ωB97M-V without VV10//ωB97X-D3(BJ) gives gaseous IrO(OH)2 (name: dihydroxooxoiridium) (remark: not checked against measurements) a mean static electronic polarizability of 7.41 Å³.
ωB97M-V without VV10//ωB97X-D3(BJ) predicts that gaseous S(O)H2 (name: dihydridooxosulfur) (remark: not checked against measurements) has a mean static electronic polarizability of 4.09 Å³.
ωB97M-V without VV10//ωB97X-D3(BJ) gives gaseous Si(NMe2)(OH) (name: (dimethylamido)(hydroxo)silicon) (remark: not checked against measurements) a mean static electronic polarizability of 10.5 Å³.
ωB97M-V without VV10//ωB97X-D3(BJ) predicts that gaseous CBr3 (name: tribromomethyl radical) (remark: not checked against measurements) has a mean static electronic polarizability of 11.7 Å³.
ωB97M-V without VV10//ωB97X-D3(BJ) predicts that gaseous BF(OH) (name: fluoro(hydroxo)boron) (remark: not checked against measurements) has a mean static electronic polarizability of 3.60 Å³.
ωB97M-V without VV10//ωB97X-D3(BJ) predicts that gaseous Mg(OAc)2 (name: bis(acetato)magnesium) (remark: not checked against measurements) has a mean static electronic polarizability of 11.1 Å³.
ωB97M-V without VV10//ωB97X-D3(BJ) predicts that gaseous Si(nBu)F2 (name: butyldifluorosilicon) (remark: not checked against measurements) has a mean static electronic polarizability of 11.7 Å³.
ωB97M-V without VV10//ωB97X-D3(BJ) gives gaseous CuCl(thf) (name: chloro(tetrahydrofuran)copper) (remark: not checked against measurements) a mean static electronic polarizability of 13.3 Å³.
ωB97M-V without VV10//ωB97X-D3(BJ) predicts that gaseous BMe2Br (name: bromodimethylborane) (remark: not checked against measurements) has a mean static electronic polarizability of 9.23 Å³.
ωB97M-V without VV10//ωB97X-D3(BJ) predicts that gaseous FeCp(OH) (name: (cyclopentadienyl)(hydroxo)iron) (remark: not checked against measurements) has a mean static electronic polarizability of 12.2 Å³.
ωB97M-V without VV10//ωB97X-D3(BJ) predicts that gaseous Rh(MeCp)(CO)2 (name: dicarbonyl(methylcyclopentadienyl)rhodium) (remark: not checked against measurements) has a mean static electronic polarizability of 19.2 Å³.
ωB97M-V without VV10//ωB97X-D3(BJ) predicts that gaseous MoCp2 (name: bis(cyclopentadienyl)molybdenum) (remark: not checked against measurements) has a mean static electronic polarizability of 20.5 Å³.
ωB97M-V without VV10//ωB97X-D3(BJ) predicts that gaseous MgCp (name: (cyclopentadienyl)magnesium) (remark: not checked against measurements) has a mean static electronic polarizability of 14.6 Å³.
ωB97M-V without VV10//ωB97X-D3(BJ) predicts that gaseous Si(iBu)Cl3 (name: trichloro(isobutyl)silane) (remark: not checked against measurements) has a mean static electronic polarizability of 17.0 Å³.
ωB97M-V without VV10//ωB97X-D3(BJ) gives gaseous Se(OH)2 (name: dihydroxoselenium) (remark: not checked against measurements) a mean static electronic polarizability of 5.72 Å³.
ωB97M-V without VV10//ωB97X-D3(BJ) predicts that gaseous RuMe2 (name: dimethylruthenium) (remark: not checked against measurements) has a mean static electronic polarizability of 10.8 Å³.
ωB97M-V without VV10//ωB97X-D3(BJ) predicts that gaseous AsOBr2 (name: dibromooxoarsenic) (remark: not checked against measurements) has a mean static electronic polarizability of 12.4 Å³.
ωB97M-V without VV10//ωB97X-D3(BJ) predicts that gaseous V(NEtMe)4 (name: tetrakis(ethylmethylamido)vanadium) (remark: not checked against measurements) has a mean static electronic polarizability of 34.5 Å³.
ωB97M-V without VV10//ωB97X-D3(BJ) gives gaseous ScCl3(OH2) (name: aquatrichloroscandium) (remark: not checked against measurements) a mean static electronic polarizability of 12.4 Å³.
ωB97M-V without VV10//ωB97X-D3(BJ) gives gaseous PdOF (name: fluorooxopalladium) (remark: not checked against measurements) a mean static electronic polarizability of 5.31 Å³.
ωB97M-V without VV10//ωB97X-D3(BJ) predicts that gaseous TiCl4(AsH3) (name: (arsine)tetrachlorotitanium) (remark: not checked against measurements) has a mean static electronic polarizability of 19.6 Å³.
ωB97M-V without VV10//ωB97X-D3(BJ) predicts that gaseous V(iPr)Cl3 (name: trichloro(isopropyl)vanadium) (remark: not checked against measurements) has a mean static electronic polarizability of 17.9 Å³.
ωB97M-V without VV10//ωB97X-D3(BJ) predicts that gaseous W(OH) (name: hydroxotungsten) (remark: not checked against measurements; a ground state's spin is unsure) has a mean static electronic polarizability of 11.0 Å³.
ωB97M-V without VV10//ωB97X-D3(BJ) predicts that gaseous AlOF (name: fluorooxoaluminium) (remark: not checked against measurements) has a mean static electronic polarizability of 4.49 Å³.
ωB97M-V without VV10//ωB97X-D3(BJ) gives gaseous TiMeF2 (name: difluoro(methyl)titanium) (remark: not checked against measurements) a mean static electronic polarizability of 7.22 Å³.
ωB97M-V without VV10//ωB97X-D3(BJ) gives gaseous TaO2H (name: hydridodioxotantalum) (remark: not checked against measurements) a mean static electronic polarizability of 6.64 Å³.
ωB97M-V without VV10//ωB97X-D3(BJ) predicts that gaseous Zn(OH)2 (name: dihydroxozinc) (remark: not checked against measurements) has a mean static electronic polarizability of 4.77 Å³.
ωB97M-V without VV10//ωB97X-D3(BJ) predicts that gaseous HfF4(PH3) (name: tetrafluoro(phosphine)hafnium) (remark: not checked against measurements) has a mean static electronic polarizability of 9.40 Å³.
ωB97M-V without VV10//ωB97X-D3(BJ) gives gaseous PtOCl2 (name: dichlorooxoplatinum) (remark: not checked against measurements; a ground state's spin is unsure) a mean static electronic polarizability of 10.9 Å³.
ωB97M-V without VV10//ωB97X-D3(BJ) predicts that gaseous Ir(Me-amd)(C2H4) (name: (N,N'-dimethylacetamidinato)(ethylene)iridium) (remark: not checked against measurements) has a mean static electronic polarizability of 19.7 Å³.
ωB97M-V without VV10//ωB97X-D3(BJ) gives gaseous CoCl2(tmeda) (name: dichloro(tetramethylethylenediamine)cobalt) (remark: not checked against measurements) a mean static electronic polarizability of 21.4 Å³.
ωB97M-V without VV10//ωB97X-D3(BJ) predicts that gaseous SbH2(NEtMe) (name: (ethylmethylamido)dihydridoantimony) (remark: not checked against measurements) has a mean static electronic polarizability of 13.5 Å³.